{"formula": "HfSiO4", "sg": "I41/amd", "case": "F on O's site next to a vacancy of O, in its lowest form at each charge", "xc": "r²SCAN", "remark": "not checked against measurements", "relaxation volume (charge -1, Fermi level at the valence band top) [Å³]": -0.2, "relaxation volume (charge -1, Fermi level at the conduction band bottom) [Å³]": -4.1, "slope of the formation energy with tensile biaxial strain in the (001) plane (charge -1, Fermi level at the valence band top) [meV/%]": -40, "slope of the formation energy with tensile strain under uniaxial stress along [100] (charge -1, Fermi level at the valence band top, minimum over orientations) [meV/%]": -40, "slope of the formation energy with tensile strain under uniaxial stress along [100] (charge -1, Fermi level at the valence band top, maximum over orientations) [meV/%]": 1}
{"formula": "SiO2(101) (α-cristobalite, 4.9 single silanols/nm²)", "case": "gain peak (mostly the O-H stretch of weakly hydrogen-bonded OH bonded to Si; the lower in wavenumber of 2 such) in the infrared difference spectrum (after less before, reacting groups only, field normal to the surface, 20 cm-1 line width) of the step Hf-O-H* + HfCl4 → Hf-O-HfCl3* + HCl (earlier: HfCl4 binds at O-H and loses Cl as HCl, then H2O replaces the grafted group's Cl with OH, releasing HCl (three times)), supercell cross-section 1.6 nm²", "xc": "r2SCAN+rVV10", "remark": "such values missed their lab check in r2SCAN+rVV10; the product may have lower forms", "harmonic wavenumber [cm-1]": 3641}
{"formula": "clean Si(001)-(2×1) surface", "case": "band of the Si-H stretch of SiH bonded to three Si (one mode per cell) at the reacting site after the step SiH4(g) → SiH3* + H* (at neighbouring atoms of two dimers in one row (bare Si and bare Ge)), supercell cross-section 2.4 nm²", "xc": "GGA-PBEsol", "remark": "not checked against measurements; the product may have lower forms", "infrared intensity (per cell, field normal to the surface) [km/mol]": 9.3}
{"formula": "CH3N(C)CH2CH2N(CH)CH3 adsorbed on Al/Co-terminated CoAl(110)", "xc": "r2SCAN+rVV10//rev-vdW-DF2", "remark": "the same calculation in rev-vdW-DF2 missed its lab check; the slab's lower magnetic state isn't used", "formation energy (against CH4(g), NH3(g) and H2(g)) [eV]": 5.90}
{"formula": "amorphous TiO2 (a-TiO2)", "xc": "HSE06 on r2SCAN+rVV10 cells", "remark": "a learned potential made the glass", "computed gap with tail states [eV]": 4.20}
{"formula": "Y/Ga co-doped ZrO2 (6.25/6.25 cat.%, antipolar o-phase, Pbca) with 3.12% of its O sites vacant for charge balance", "case": "zero stress, one Zr28Y2Ga2O62 special quasirandom structure (SQS)", "xc": "HSE06 on r2SCAN+rVV10 geometries", "remark": "not checked against measurements", "computed band gap (counting any defect levels) [eV]": 5.20}
{"formula": "bare Mo(110)", "case": "reaction N2H4 → NHNH2* + H* (dissociative adsorption), 1.12 nm² cell", "xc": "RPBE//r2SCAN+rVV10", "remark": "not checked against measurements", "adsorption energy before reaction (negative if bound) [eV]": -0.92, "reaction energy (from the separated reactants to the product) [eV]": -2.02}
{"formula": "amorphous phase of In-Ga-Zn-O with 1:4:1 cation stoichiometry", "case": "O vacancy holding two H (charge +1; as H2; the missing O was bonded to 1 In and 2 Ga; nearest metals Ga at 2.1 Å, In at 2.5 Å, Ga at 2.6 Å, Ga at 2.9 Å and Ga at 3.4 Å)", "xc": "LAK on r2SCAN geometries", "remark": "not checked against measurements; a learned potential made the glass; this form is never the stable one in HSE06", "standard deviation of the whole ESR pattern from In, Ga and H hyperfine splittings [mT]": 63.2, "standard deviation of the whole ESR pattern from In, Ga and H hyperfine splittings (without the nucleus that adds most) [mT]": 24.5, "participation ratio of the spin (as a share of a cell of about 170 atoms)": 0.044}
{"formula": "formation of the TiCl2(OAc)⁺/Cl⁻ ion pair in electron collisions with free TiCl3(OAc) molecules", "xc": "r2SCAN-D4//ωB97X-D3(BJ)", "remark": "not checked against measurements", "thermochemical threshold energy at 0 K [eV]": 7.62}
{"formula": "gas-phase reaction Hf(NMe2)3(NiPr2) → Hf(NHiPr)(NMe2)3 + propene", "xc": "r2SCAN-D4//PBE0-D3(BJ)", "remark": "not checked against measurements", "reaction enthalpy at 298 K [kJ/mol]": 69.7}
{"formula": "amorphous InGaZnO4", "case": "Zn atom (bonded to 3 O; to 4 O without the defect; 1.70 Å from the defect) at an O vacancy holding one H (charge -1; as H on metal; the missing O was bonded to 3 In and 1 Zn; nearest metals Zn at 1.5 Å, Zn at 1.7 Å, Zn at 1.8 Å, Zn at 2.4 Å and Zn at 3.2 Å)", "xc": "r²SCAN", "remark": "such values missed their lab check; a learned potential made the glass; metals trap two of the electrons, and in HSE06 such forms are almost never as stable as charge +1; includes a lasting rearrangement of the glass", "quadrupole coupling C_Q of ⁶⁷Zn [MHz]": 16.1, "field-gradient asymmetry η": 0.76}
{"formula": "3R-molybdenum disulphide", "sg": "No. 160", "case": "W_i", "xc": "HSE06", "remark": "a lower state may be missing; this method missed its lab check on levels", "zero phonon line (electron capture at charge +2) [eV]": 0.73, "relaxation energy (electron capture at charge +2) [eV]": 0.06, "emission peak if radiative (electron capture at charge +2) [eV]": 0.67, "emission width at 300 K (electron capture at charge +2) [eV]": 0.13}
{"formula": "wurtzite gallium nitride", "sg": "No. 186", "case": "Pt_Ga, M_tot = 2 μ_B at q = -1, M_tot = 1 μ_B at q = -2", "xc": "DD-r2SCAN", "mass-weighted displacement ΔQ between the charge states (-1/-2) [amu^½ Å]": 5.10, "largest displacement of an atom between the charge states (-1/-2) [Å]": 0.35}
{"formula": "oxidation of the Si-Si linkage in Si(SiH3)2(OH)-SiH3 (a molecular model of silicon) in aqueous media with Cl2 as the oxidant", "case": "oxidation in a single elementary step, 1 molar etchant, 3 more waters included explicitly", "xc": "ωB97M-V/SMD//B3LYP-D4", "remark": "this method missed its lab check", "Gibbs energy barrier at 25 °C (largest rise from the reactants or any minimum reached first) [kJ/mol]": 73.1, "log10 of the Eyring rate per bond in s⁻¹ (25 °C, 1 mol/L of etchant)": 0.0, "log10 of the second-order Eyring rate constant per bond in L mol⁻¹ s⁻¹ (25 °C, dilute limit)": 0.0}
{"formula": "dissociative electron attachment to gas-phase SrH2 yielding SrH⁻ + H", "xc": "r2SCAN-D4//ωB97X-D3(BJ)", "remark": "not checked against measurements", "thermochemical threshold energy at 0 K [eV]": 1.60}
{"formula": "Zn–Br pair (neutral atoms, isolated)", "case": "lowest state found, classical two-body scattering using the repulsive portion of V(R), COM collision energy", "xc": "scalar-relativistic Hartree-Fock", "remark": "not checked against measurements", "momentum-transfer cross section (at 100 eV) [Å²]": 3.83, "momentum-transfer cross section (at 300 eV) [Å²]": 2.39, "momentum-transfer cross section (at 1000 eV) [Å²]": 1.35, "momentum-transfer cross section (at 3000 eV) [Å²]": 0.694}
{"formula": "β-Si3N4(0001) with 6.0 F and 6.0 NH per nm²", "case": "band of the antisymmetric Si-N stretch of NH bonded to two Si (mixed with the bend of NH bonded to two Si; motion of the slab's own bonds; 9 modes per cell), 1.5 nm² cell", "xc": "GGA-PBEsol", "remark": "such values missed their lab check in r2SCAN+rVV10", "harmonic wavenumber (intensity-weighted mean) [cm-1]": 940}
{"formula": "anion-substituted WZ Al0.67Sc0.33N ([As] = 2.08% of anions)", "case": "stress-free, Al32Sc16N47As SQS supercell, one configuration, monodomain", "xc": "GGA-PBEsol", "remark": "not checked against measurements", "piezoelectric constant e33 [C/m²]": 2.55, "piezoelectric constant e31 [C/m²]": -0.72, "piezoelectric constant e15 [C/m²]": -0.25, "piezoelectric constant e31,f of a clamped film [C/m²]": -2.36}
{"formula": "first transition state in the aqueous cleavage of the Si-N bond of Si(OSiH3)(NH2)2-NHSiH3 (a cluster model of silicon oxynitride) by water", "case": "3 further explicit waters, in pure water, associative path; at this point: Si-O forms", "xc": "ωB97M-V/SMD//B3LYP-D4", "Si-N Wiberg bond order (bond to the leaving group)": 0.80, "intrinsic atomic orbital charge on the central Si [e]": 1.82, "intrinsic atomic orbital charge on the leaving N [e]": -1.20, "Si-O Wiberg bond order (forming bond)": 0.07}
{"formula": "Si(001)/nitrided SiO2/HfO2 stack", "case": "O atom (bonded to 4 Hf at 2.06 to 2.47 Å; 3.6 Å into the amorphous HfO2 from the SiO2/HfO2 interface nearest the channel's upper face) in a stack", "xc": "HSE06", "remark": "one small model of the interface", "intrinsic-atomic-orbital (IAO) charge of O (ground state) [e]": -0.79}
{"formula": "tungsten mononitride", "sg": "No. 221", "case": "Al hopping between interstitial positions", "xc": "HSE06 on r2SCAN geometries", "remark": "not checked against measurements; a structure wasn't relaxed in its final electronic state; a hybrid on so coarse a k-mesh is unreliable in a metal", "migration barrier (in all three dimensions) [eV]": 7.60}
{"formula": "amorphous gallium zinc oxide with an atomic Ga:Zn ratio of 2:1", "case": "O atom (bonded to 3 Ga; 2.78 Å from the defect) at an O vacancy holding two H (charge 0; as two H on metals; the missing O was bonded to 3 Ga; nearest metals Ga at 1.9 Å, Ga at 2.0 Å, Ga at 2.4 Å, Ga at 3.3 Å and Ga at 3.4 Å)", "xc": "r²SCAN", "remark": "not checked against measurements; a learned potential made the glass; with the core hole its sign may differ", "initial-state O 1s binding-energy shift (relative to its element's mean in the defect-free film) [eV]": 0.07, "initial-state O 1s binding-energy shift (relative to the same atom without the defect) [eV]": -0.05}
{"formula": "fluorinated monoclinic HfO2(001), with 7.6 bridging F per nm²", "case": "etch step *HfF2 + *O + HF(g) + HF(g) → *HfF2-F + *O-H + HF(g) (HF splitting its H-F bond over HfF2 and O, with a second HF as the proton's relay), 1.06 nm^2 surface supercell", "xc": "rev-vdW-DF2//r2SCAN+rVV10", "remark": "not checked against measurements; the surface is metastable, as it has a lower form", "co-adsorption energy of both molecules before reaction (negative if bound) [eV]": -1.36, "reaction energy (from the separated reactants to the separated products) [eV]": -1.43, "reaction energy (from the separated reactants to the adsorbed products, before desorption) [eV]": -1.99, "desorption energy of the gaseous product [eV]": 0.56}
{"formula": "vitreous Si4O5N2", "case": "one CH4 molecule, saddle point at the diffusion bottleneck in one simulation cell, ring of 6 Si + 3 N + 3 O, center 1.97 Å from the nearest unperturbed host atom, closest contact d(H–O) = 1.89 Å", "xc": "r2SCAN+rVV10", "remark": "a learned potential made the glass", "harmonic wavenumber of the guest with the glass held still (13th highest mode) [cm-1]": 410, "harmonic wavenumber of the guest with the glass held still (14th highest mode) [cm-1]": 220}
{"formula": "aluminum- and cerium-doped Pca2_1 HfO2 with the two dopants on 12.5% and 6.25% of the cation sites respectively and 3.12% of the O sites vacant for charge compensation", "case": "unstressed, one Hf26Al4Ce2O62 special quasi-random structure, single-domain, long axis labelled 1, positive 3 along the polarization relative to the fluorite parent phase", "xc": "GGA-PBEsol", "remark": "not checked against measurements", "elastic constant C44 [GPa]": 72, "elastic constant C55 [GPa]": 35, "elastic constant C66 [GPa]": 83}
{"formula": "electron-induced dipolar dissociation of gaseous SiH3(CF3) into H⁻ and rearranged SiH2(CF3)⁺", "xc": "B2GP-PLYP-D3(BJ)//ωB97X-D3(BJ)", "remark": "not checked against measurements", "thermochemical threshold energy at 0 K [eV]": 10.00}
{"formula": "the reaction CH3CHCHC* → CH2CHCHC* + H* on Si-terminated C54-TiSi2(111)", "xc": "RPBE//rev-vdW-DF2", "remark": "not checked against measurements; the surface itself rearranges", "reaction energy (each species adsorbed separately) [eV]": 0.25}
{"formula": "gas-phase dissociative electron attachment e⁻ + Nb(NtBu)Br → Nb(NtBu)⁻ + Br", "xc": "PBE0-D3(BJ)//ωB97X-D3(BJ)", "remark": "not checked against measurements", "thermochemical threshold energy at 0 K [eV]": 3.33}
{"formula": "Ni_Al at the 35.4° Σ27 (1 -4 1)/(-11 -4 5) asymmetric GB in NiAl (CsCl structure)", "case": "3.83 antisite defects per nm², lowest-energy structure found", "xc": "RPBE", "remark": "not checked against measurements", "segregation energy from a substitutional site in bulk NiAl (negative if bound) (mean per antisite atom) [eV]": -0.55}
{"formula": "gas-phase reaction Y(NMe2)3 → Y(NMe2)2 + NMe2", "xc": "ωB97M-V//PBE0-D3(BJ)", "remark": "not checked against measurements", "bond dissociation enthalpy at 298 K [kJ/mol]": 347.8, "Gibbs energy of reaction at 298 K and 1 bar [kJ/mol]": 293, "Gibbs energy of reaction at 500 K and 1 bar [kJ/mol]": 254, "Gibbs energy of reaction at 700 K and 1 bar [kJ/mol]": 216}
{"formula": "Si-terminated fluorite NiSi2(111) under a thin melt-quenched SiC layer", "case": "44 at./nm² overlayer, 2-sample average, terminating plane 0.78 Å above the next (Ni) plane as cut, in-plane cell area 151 Å²", "xc": "PBEsol + Boltzmann transport", "remark": "the same calculation in r2SCAN missed its lab check on pure metals; a learned potential made the layer", "diffuseness 1 - p of electron scattering (share of drift momentum lost, 0 if specular)": 0.782, "added resistivity times thickness per surface of a thick film [μΩ cm nm]": 22.16}
{"formula": "α-AlF3(01-12) with an added AlF3 monomer", "case": "reaction AlH* + F* + SiH4(g) → AlH2* + SiH3F(g) at the added Al atom (originally bonded to 5 F), 1.92 nm^2 surface supercell", "xc": "ωB97M-V//r2SCAN+rVV10", "remark": "not checked against measurements; a state may be metastable", "reaction energy of the ligand's uptake [eV]": 1.14}